DFT results

[PBE] ordered GaP0.5As0.5 (P3m1): electron effective mass = 0.08 electron masses
[rev-vdW-DF2] Ge2 Sc2 Te5 (P-3m1), ε_biax = +1% in the (11-20) plane (remark: doubtful): electron effective mass = 0.49 electron masses
[PBEsol] Al2 Ga1 P3 (P3m1), ε_biax = -2.4% in the (0001) plane: electron effective mass = 0.32 electron masses
[PBEsol+D3(BJ)] O2 Sn1 Zn1 (P4mm) (remark: doubtful): electron effective mass = 0.32 electron masses
[PBEsol] ordered Cd0.5Zn0.5S (P-4m2): electron effective mass = 0.14 electron masses
[PBE] ScBi2FeO6 (R3), +1% biaxial strain in the (0001) plane (remark: doubtful): electron effective mass = 3.77 electron masses
[PBEsol] KScTi2O6 (Amm2) (remark: doubtful): electron effective mass = 2.19 electron masses
[r²SCAN] Ag1 F4 Li1 (P21/c), +4.5% [100] uniaxial strain (remark: doubtful): electron effective mass = 3.63 electron masses
[optB88-vdW] ordered GaSe0.5S0.5 (P-6m2), under uniaxial strain of +2% in the [1-100] direction, other dimensions fixed: electron effective mass = 0.14 electron masses
[LAK] C5 Pb2 Sn3 (C2) (remark: doubtful: the gap is so narrow that the bands may be inverted): electron effective mass = 0.02 electron masses
[r2SCAN+D3(BJ)] Cl4 Sn1 (P2/c), ε_biax = +2.4% in the (001) plane (remark: doubtful): electron effective mass = 0.89 electron masses
[PBE] ordered Mg0.5Zn0.5Se (P3m1): electron effective mass = 0.14 electron masses
[PBE] Cs3Bi7Se12 (Cm): electron effective mass = 0.21 electron masses
[GLLB-SC] ordered In0.5Ga0.25Al0.25N (P3m1), +2.4% [0001] uniaxial strain: electron effective mass = 0.12 electron masses
[PBEsol] ordered Ba0.5Ca0.5TiO3 (P4/mmm), pressure: 12 GPa: electron effective mass = 0.53 electron masses
[PBE+D3(BJ)] MoSTe (R3m): electron effective mass = 0.57 electron masses
[PBE] Sr6N2BiP (Fm-3m): electron effective mass = 0.26 electron masses
[PBEsol] low quartz (SiO2), ε_biax = +2.4% in the (0001) plane: electron effective mass = 0.51 electron masses; vs experiment: SiO2 (amorphous): electron mass = 0.5 m_e (film, tunnelling effective mass, thermally grown thin oxide, Fowler-Nordheim tunnelling)
[PBEsol] La2 O8 Sb1 Ta1 (Cm): electron effective mass = 1.47 electron masses
[WC] ordered Sn0.25Ge0.75O2 (Cmmm): electron effective mass = 0.18 electron masses
[GLLB-SC] Bi3 Ge1 Sb1 Se7 (P3m1): electron effective mass = 0.17 electron masses
[r²SCAN] ordered Ge0.5Si0.5O2 (P-6m2), lattice fixed to that of HfSiO4: electron effective mass = 0.37 electron masses
[PBE] 10H-SiC (P3m1), at 5 GPa: electron effective mass = 0.48 electron masses; vs experiment: SiC (phase not stated) at ambient pressure: electron mass = 0.6 m_e (mean value)
[PBE] ScInGa2O6 (P3m1): electron effective mass = 0.24 electron masses
[PBEsol] MgZnO2 (R-3m), +2.25% biaxial strain in the (0001) plane: electron effective mass = 0.25 electron masses
[GLLB-SC] ordered In0.5Al0.5N (P3m1): electron effective mass = 0.19 electron masses
[PBE] Na4 O4 Sn1 (P-1), +2% [001] uniaxial strain: electron effective mass = 0.39 electron masses
[PBE] ordered Cd2P3I0.5Cl0.5 (C2), biaxially strained by +1.6% in the (010) plane, cell otherwise fixed: electron effective mass = 0.33 electron masses
[PBEsol] ordered AlP0.5As0.5 (Cm) (remark: doubtful): electron effective mass = 0.31 electron masses
[GLLB-SC] ordered Mg0.6Zn0.4O (C2/m): electron effective mass = 0.35 electron masses
[PBEsol] bismutocolumbite (BiNbO4), +3% shear deformation between [100] and [010]: electron effective mass = 0.98 electron masses
[PBE] Bi1 Na1 O6 Sn2 (R3), pressure: 4 GPa: electron effective mass = 0.90 electron masses